Calculations on C6 Cr23 (space group Fm-3m, No. 225) with PBEsol yield a formation energy of -0.14 eV per atom. As measured, C6 Cr23 (Fm-3m) has a formation enthalpy of -87.2 kcal/mol (298 K).

With vdW-DF, we obtain for ordered Ba0.5Ca0.5PtGa (space group P-3m1, No. 164) (remark: doubtful: it includes the strain energy of another functional's geometry) a formation energy of -0.91 eV per atom.

With PET-MAD-S 1.6 (machine-learned potential), we obtain for Sn1 V4 W1 (space group Cmmm, No. 65) a formation energy of 0.06 eV per atom.

Calculations on wurtsalt ZnZrN2 (space group P3m1, No. 156) with r²SCAN yield a formation energy of -1.13 eV per atom.